Calculated properties

GGA-PBEsol predicts that ZrTaTi2Si4 (Cmmm) (+1% uniaxial strain along [100], other dimensions held) has a density of states within about 0.2 eV of the Fermi level of 0.580 states/eV per atom, an energy relative to the unstrained cell of 1.038 meV/atom and a uniaxial stress, positive in tension of 2.376 GPa.
r²SCAN gives Au$_{4}$NCl (No. 119) (under 8 GPa) a density of states within about 0.2 eV of the Fermi level of 0.167 states/eV per atom.
GGA-PBE gives HfZrSi$_{3}$ (No. 9) ((001) in-plane biaxial strain of -3.6%) a density of states within about 0.2 eV of the Fermi level of 0.455 states/eV per atom, an energy relative to the unstrained cell of 16.29 meV/atom and a mean in-plane stress, positive in tension of -3.395 GPa.
LAK predicts that Sr2ZrNbO6 (P4/mmm) has a density of states within about 0.2 eV of the Fermi level of 0.228 states/eV per atom.
GGA-PBE predicts that NiAl$_{7}$ (No. 65) (-3% [100] uniaxial strain, lateral dimensions fixed) has a density of states within about 0.2 eV of the Fermi level of 0.395 states/eV per atom, an energy relative to the unstrained cell of 7.856 meV/atom and a uniaxial stress, positive in tension of -5.123 GPa.
WC predicts that Ni$_{2}$GeSi (No. 31) ((001) in-plane biaxial strain of +1.5%) (remark: doubtful) has a density of states within about 0.2 eV of the Fermi level of 0.296 states/eV per atom.
r²SCAN gives NiAs-type NiBi (No. 194) a density of states within about 0.2 eV of the Fermi level of 0.608 states/eV per atom and a mean Fermi velocity of 6.219 10⁵ m/s.
rev-vdW-DF2 gives WNbO$_{4}$ (No. 65) ((001) in-plane biaxial strain of +3%) a density of states within about 0.2 eV of the Fermi level of 0.510 states/eV per atom, an energy relative to the unstrained cell of 32.77 meV/atom and a mean in-plane stress, positive in tension of 14.98 GPa.
GGA-PBEsol predicts that rock-salt GeC ((001) in-plane biaxial strain of -3%) has a density of states within about 0.2 eV of the Fermi level of 0.385 states/eV per atom, a mean Fermi velocity of 6.825 10⁵ m/s, an energy relative to the unstrained cell of 21.14 meV/atom and a mean in-plane stress, positive in tension of -11.25 GPa.
GGA-PBEsol predicts that rock-salt SiC (No. 225) has a density of states within about 0.2 eV of the Fermi level of 0.139 states/eV per atom and an energy relative to the zinc blende structure of 655.9 meV/atom.
r²SCAN predicts that HfMnGe (No. 189) (+1.5% [0001] uniaxial strain, lateral dimensions fixed) has a density of states within about 0.2 eV of the Fermi level of 0.333 states/eV per atom, a spin polarisation near the Fermi level of 43.69 % and a largest spin moment on one atom of 3.134 μB.
RPBE gives Co2NiSn2S2 (C2/m) a density of states within about 0.2 eV of the Fermi level of 0.749 states/eV per atom.
LAK predicts that VPtTe4 (P2/m) has a density of states within about 0.2 eV of the Fermi level of 0.392 states/eV per atom, a spin polarisation near the Fermi level of 16.95 % and a largest spin moment on one atom of 1.868 μB.
SCAN gives ZrTiN$_{2}$ (No. 164) (lattice fixed to that of ZrMoN$_{2}$) a density of states within about 0.2 eV of the Fermi level of 0.511 states/eV per atom.
r²SCAN gives Pb$_{2}$ZrTaO$_{6}$ (No. 123) a density of states within about 0.2 eV of the Fermi level of 0.445 states/eV per atom.
GGA-PBEsol gives Hf$_{2}$CSi (No. 59) (under 3 GPa) a density of states within about 0.2 eV of the Fermi level of 0.261 states/eV per atom.
GGA-PBE gives hexagonal close-packed Y a density of states within about 0.2 eV of the Fermi level of 1.963 states/eV per atom and a mean Fermi velocity of 2.821 10⁵ m/s.
GGA-PBEsol gives TaWMoN$_{3}$ (No. 174) a density of states within about 0.2 eV of the Fermi level of 0.579 states/eV per atom.
GGA-PBEsol predicts that L12 Ni3Fe (Pm-3m) has a density of states within about 0.2 eV of the Fermi level of 0.757 states/eV per atom, a mean Fermi velocity of 2.875 10⁵ m/s, a spin polarisation near the Fermi level of -58.88 %, a largest spin moment on one atom of 2.828 μB, a Drude plasma energy (mean over directions) of 5.903 eV and a resistivity times mean free path, ρλ (mean over directions) of 8.385 10⁻¹⁶ Ω m². In experiments on it, the ordered moment is 3.1 μB (single crystal, for Fe, 300 K, atomically ordered, neutron scattering).
r²SCAN gives MnTaN$_{2}$ (No. 187) (remark: not the ground state) a density of states within about 0.2 eV of the Fermi level of 0.247 states/eV per atom, a mean Fermi velocity of 2.207 10⁵ m/s, a spin polarisation near the Fermi level of 84.50 % and a largest spin moment on one atom of 3.738 μB.
GGA-PBE gives TaNb$_{2}$CN$_{2}$ (No. 71) (+1.5% [010] uniaxial strain, lateral dimensions fixed) a density of states within about 0.2 eV of the Fermi level of 0.438 states/eV per atom.
revPBE predicts that SrSi$_{2}$ (No. 191) has a density of states within about 0.2 eV of the Fermi level of 0.580 states/eV per atom and a mean Fermi velocity of 6.145 10⁵ m/s.
LDA gives Hf$_{2}$Ti$_{2}$AlN$_{5}$ (No. 44) a density of states within about 0.2 eV of the Fermi level of 0.304 states/eV per atom.
LDA predicts that a sheet of Zr3Se4Te2 (on the lattice of Pt3Se4Te2) has a density of states within about 0.2 eV of the Fermi level of 0.187 states/eV per atom.
GGA-PBE predicts that Zr$_{2}$Nb$_{3}$N$_{5}$ (No. 166) (lattice fixed to that of Ru$_{2}$Nb$_{3}$N$_{5}$) has a density of states within about 0.2 eV of the Fermi level of 0.393 states/eV per atom.
GGA-PBE predicts that Li$_{3}$In (No. 221) has a density of states within about 0.2 eV of the Fermi level of 0.439 states/eV per atom and a mean Fermi velocity of 8.147 10⁵ m/s.
LDA (VWN) predicts that HfRuCoNi (F-43m) (on the lattice of TiRuCoNi) has a density of states within about 0.2 eV of the Fermi level of 0.901 states/eV per atom, a mean Fermi velocity of 1.845 10⁵ m/s, a spin polarisation near the Fermi level of -34.61 % and a largest spin moment on one atom of 1.611 μB.
GGA-PBE gives Ru$_{7}$Co (No. 47) ((001) in-plane biaxial strain of +0.8%) a density of states within about 0.2 eV of the Fermi level of 1.226 states/eV per atom, a spin polarisation near the Fermi level of -6.90 %, a largest spin moment on one atom of 1.105 μB, an energy relative to the unstrained cell of 3.014 meV/atom and a mean in-plane stress, positive in tension of 4.705 GPa.
GGA-PBE predicts that ZnSnPBi (No. 25) has a density of states within about 0.2 eV of the Fermi level of 0.190 states/eV per atom and a mean Fermi velocity of 4.001 10⁵ m/s.
r2SCAN+rVV10 predicts that α-AuO$_{2}$F$_{6}$ (under 8 GPa) (remark: doubtful: the average over energy may be far from the value at the Fermi level itself, and can even change the other way) has a density of states within about 0.2 eV of the Fermi level of 0.643 states/eV per atom.
LDA gives rock-salt ZrN (No. 225) a density of states within about 0.2 eV of the Fermi level of 0.338 states/eV per atom and a mean Fermi velocity of 10.11 10⁵ m/s.
GGA-PBE predicts that La$_{2}$CoNi (No. 160) has a density of states within about 0.2 eV of the Fermi level of 1.225 states/eV per atom.